Computed values

Al8PdIr2 (No. 71) was studied in DFT (r2SCAN), where its product of resistivity and electron mean free path along the least favourable axis equals 28.4 ×10⁻¹⁶ Ω m².
Within DFT (r2SCAN), Ga5RuMg4 (No. 107) is found to have a product of resistivity and electron mean free path along the least favourable axis of 35.6 ×10⁻¹⁶ Ω m².
Within DFT (r2SCAN), Pd4MnNb (No. 12) is found to have a product of resistivity and electron mean free path along the least favourable axis of 23.7 ×10⁻¹⁶ Ω m².
InPt2Sc4 (No. 194) was studied in DFT (r2SCAN), where its product of resistivity and electron mean free path along the least favourable axis equals 28.4 ×10⁻¹⁶ Ω m².
CoCaB4 (No. 55) was studied in DFT (r2SCAN), where its product of resistivity and electron mean free path along the least favourable axis equals 60.6 ×10⁻¹⁶ Ω m².
Within DFT (r2SCAN), CoZr5Sb3 (No. 193) is found to have a product of resistivity and electron mean free path along the least favourable axis of 38.3 ×10⁻¹⁶ Ω m².
Zn10Ag6Pd (No. 162) was studied in DFT (r2SCAN), where its product of resistivity and electron mean free path along the least favourable axis equals 16.6 ×10⁻¹⁶ Ω m².
PtPdSr4 (No. 123) was studied in DFT (r2SCAN), where its product of resistivity and electron mean free path along the least favourable axis equals 93.6 ×10⁻¹⁶ Ω m².
TiMgY2N (No. 123) was studied in DFT (r2SCAN), where its product of resistivity and electron mean free path along the least favourable axis equals 29.0 ×10⁻¹⁶ Ω m².
Within DFT (r2SCAN), Ga9Ca3Ge2 (No. 71) is found to have a product of resistivity and electron mean free path along the least favourable axis of 18.3 ×10⁻¹⁶ Ω m².
Within DFT (r2SCAN), SnAg2BaGe (No. 107) is found to have a product of resistivity and electron mean free path along the least favourable axis of 18.7 ×10⁻¹⁶ Ω m².
Within DFT (r2SCAN), PdCrHf2 (No. 123) is found to have a product of resistivity and electron mean free path along the least favourable axis of 11.4 ×10⁻¹⁶ Ω m² and a spin polarisation of the current of 9 %.